The band of the Hf-O stretch of OH bonded to Hf and Mo (mixed with the skeletal bend at Mo bonded to Cl and four O; Hf-O stretch of O bonded to Hf and Mo; one mode per cell) at the reacting site after the step O-H* + MoO2Cl2 → O-MoO2Cl* + HCl on a-HfO2 terminated by OH at an areal density of 6.7 nm⁻² (1.2 nm² per periodic cell) was studied in rev-vdW-DF2 (remark: one small patch, and a learned potential made the glass; the product may have lower forms), where its average length of the stretching bonds equals 2.251 angstrom. The band of the Si-O stretch of OH bonded to Mo and Si (mixed with the Si-O stretch of OH bonded to Si; one mode per cell) at the reacting site before the step O-H* + O-MoOCl3* → (O)2MoOCl2* + HCl (earlier: MoOCl4 binds at O-H and loses Cl as HCl) on a-SiO2 terminated by OH at an areal density of 4.1 nm⁻² (1.5 nm² per periodic cell) was studied in r2SCAN+rVV10 (remark: one small patch, and a learned potential made the glass), where its average length of the stretching bonds equals 1.647 angstrom, its bond-projected interatomic force constant in Cartesian coordinates equals 22.6 eV/Å² and its weight of the assigned motion in the band equals 54 %. The band of the symmetric C-H stretch of CH2 bonded to C and Ru (2 modes per cell) at the reacting site after the step Ru(dmbd)(CO)3 → Ru(dmbd)(CO)2* + CO* (dmbd = 2,3-dimethylbutadiene) on adsorbate-free Al(111) (1.1 nm² per periodic cell) was studied in rev-vdW-DF2 (remark: the product may have lower forms), where its average length of the stretching bonds equals 1.095 angstrom. Within r2SCAN+rVV10, the band of the symmetric Si-C stretch of CH3 bonded to Mo and Si (one mode per cell) at the reacting site after the step SiMe3(NMe2) → SiMe3* + NMe2* on adsorbate-free Mo(110) (1.1 nm² per periodic cell) (remark: the product may have lower forms) is found to have an average length of the stretching bonds of 1.921 angstrom and a bond-projected interatomic force constant in Cartesian coordinates of 9.9 eV/Å². Within GGA-PBEsol, the band of the symmetric C-H stretch of CH3 bonded to C (2 modes per cell) at the reacting site before the step O-H* + O-SiH2(NEt2)* → (O)2SiH2* + HNEt2 (earlier: SiH2(NEt2)2 binds at O-H and loses NEt2 as HNEt2) on a-InGaZnO4 terminated by OH at an areal density of 6.9 nm⁻² (1.2 nm² per periodic cell) (remark: one small patch, and a learned potential made the glass) is found to have an average length of the stretching bonds of 1.103 angstrom. Within GGA-PBEsol, the band of the C-H stretch of CH bonded to two C and Hf (5 modes per cell) at the reacting site after the step HfCp(NMe2)3 → Hf(C5H5)(NMe2)2* + NMe2* on clean silicon (100) surface with p(2×2) dimer buckling (1.2 nm² per periodic cell) (remark: the product may have lower forms) is found to have an average length of the stretching bonds of 1.094 angstrom. The band of the antisymmetric N-H stretch of NH2 bonded to Hf (the higher in wavenumber of 2 such; one mode per cell) at the reacting site after the step N-HfCl2(NH2)* + NH3 → N-HfCl(NH2)2* + HCl (earlier: HfCl4 binds at N-H and loses Cl as HCl, then NH3 replaces the grafted group's Cl with NH2, releasing HCl) on β-Si3N4(0001) with surface densities of 6.0 nm⁻² for NH2 and 6.0 nm⁻² for NH (1.5 nm² per periodic cell) was studied in rev-vdW-DF2 (remark: the product may have lower forms), where its average length of the stretching bonds equals 1.022 angstrom. Within rev-vdW-DF2, the band of the C-C stretch of CH3 bonded to C (mixed with the C-C stretch of C bonded to three C and Ru; the lower in wavenumber of 2 such; one mode per cell) at the reacting site after the step Ru(dmbd)(CO)3 → Ru(dmbd)(CO)2* + CO* (dmbd = 2,3-dimethylbutadiene) on adsorbate-free W(110) (1.1 nm² per periodic cell) (remark: the product may have lower forms) is found to have an average length of the stretching bonds of 1.503 angstrom. Within rev-vdW-DF2, the band of the C-H stretch of CH3 bonded to N (the lower in wavenumber of 2 such; 3 modes per cell) at the reacting site after the step Ti(NMe2)4 → Ti(NMe2)3* + NMe2* on adsorbate-free Ir(111) (1.0 nm² per periodic cell) (remark: the product may have lower forms) is found to have an average length of the stretching bonds of 1.112 angstrom. Within r2SCAN+rVV10, the band of the Ge-S stretch of SH bonded to Ge (4 modes per cell) on dimerized Ge(100)-(2×1) slab with one Ge–SH and one Ge–H bond per dimer (all Ge–SH on the same side of the row) (1.3 nm² per periodic cell) is found to have an average length of the stretching bonds of 2.247 angstrom and a bond-projected interatomic force constant in Cartesian coordinates of 10.2 eV/Å². The band of the C-O stretch of CO bonded to W (the higher in wavenumber of 2 such; one mode per cell) at the reacting site after the step W(CO)6 → W(CO)5* + CO* on adsorbate-free Ru(0001) (1.0 nm² per periodic cell) was studied in rev-vdW-DF2 (remark: the product may have lower forms), where its average length of the stretching bonds equals 1.152 angstrom.